Formula & Symmetry & System & Functional & Result \\
\hline
Al$_3$Nb$_3$C$_4$ & P3m1, trigonal & at a pressure of 5 GPa & r2SCAN & V/N 12.2 A^3/atom \\
Ga$_2$AlAs$_3$ & C222$_1$, orthorhombic & - & PBE & direction-averaged hole mass m$_h$ (harmonic mean) 0.109 m_0; total energy with respect to the I$\bar{4}$m2-ordered phase 0.571 meV atom⁻¹ \\
Ga6Al2NP7 & Pm & - & rSCAN & electron effective mass 0.20 m_0 \\
Mn2Fe2PtNi3 & Amm2 & - & PET-OMat-S (machine-learned potential) & lowest zone-center optical phonon frequency (negative if imaginary) 106.2 cm-1 \\